Simulation summary

Cl on the Sc site at the Σ11 (113)[1-10] symmetric tilt grain boundary in L1_2 Al3Sc, area per solute atom of 1.11 nm² by r2SCAN (remark: not checked against measurements) => segregation energy at the most stable site, relative to a substitutional site in bulk Al3Sc (negative = favorable segregation) -1.71 eV